Simulation summary

According to MACE-MPA-0 (machine-learned potential), AuPdSn (Imm2) has a Θ_D (elastic) of 155.0 K.
According to GGA-PBEsol, MgCd3Zn3Te7 (R3m) has a Θ_D (elastic) of 183.9 K.
At the GGA-PBEsol level, LaAgF4 (P4/mmm) shows a Θ_D (elastic) of 261.5 K.
At the GGA-PBEsol level, Ta2WSi6 (C222) shows a Θ_D (elastic) of 552.1 K.
At the PET-MAD-S 1.6 (machine-learned potential) level, ScGaCu2O4 (P-3m1) (1:1 superlattice) shows a Θ_D (elastic) of 474.1 K.
According to GGA-PBEsol, Hf2TiSnC4 (P3m1) has a Θ_D (elastic) of 333.7 K.
At the r²SCAN level, ordered MgS0.5Se0.25Te0.25 (Cm) shows a Θ_D (elastic) of 404.1 K.
At the HISS level, NbPt (P4/mmm) shows a Θ_D (elastic) of 410.3 K.
According to GGA-PBEsol, LaYSc2Au4In4 (C2/m) has a Θ_D (elastic) of 211.3 K.
According to GGA-PBEsol, ordered Cd0.25Zn0.75O (Amm2) has a Θ_D (elastic) of 302.2 K.
According to GGA-PBEsol, VHf2MoC4 (Pmmm) has a Θ_D (elastic) of 638.1 K.
At the HSE level, In3Se2S2 (C2/m) shows a Θ_D (elastic) of 258.8 K.
According to GGA-PBEsol, IrSbAs (P21/c) has a Θ_D (elastic) of 355.5 K.
At the GGA-PBEsol level, TiVW (P3m1) shows a Θ_D (elastic) of 339.0 K.
At the GGA-PBEsol level, ordered Ba0.8Sr0.2Te (R-3m) shows a Θ_D (elastic) of 181.0 K.
According to GGA-PBEsol, TaNb2Cu6In3 (Cmmm) has a Θ_D (elastic) of 325.0 K.
According to GGA-PBEsol, Sr3Ca3GeS8 (R-3m) has a Θ_D (elastic) of 361.6 K.
At the GGA-PBEsol level, LiMg2NTe (P4/mmm) shows a Θ_D (elastic) of 480.9 K.
At the GGA-PBEsol level, HfWPt4 (Pmmm) shows a Θ_D (elastic) of 316.9 K.
At the GGA-PBEsol level, Ba2LaAsO6 (C2/m) shows a Θ_D (elastic) of 416.1 K.
According to GGA-PBEsol, InGa5NPAs4 (Pmm2) has a Θ_D (elastic) of 347.1 K.
According to GGA-PBEsol, ScGaCO (R-3m) has a Θ_D (elastic) of 677.6 K.
According to PET-OMat-S (machine-learned potential), ordered SrMnSn0.75Ge0.25 (I4mm) (remark: not the ground state) has a Θ_D (elastic) of 227.9 K.
According to GGA-PBEsol, Sr3Al2SnGe (Imm2) has a Θ_D (elastic) of 282.8 K.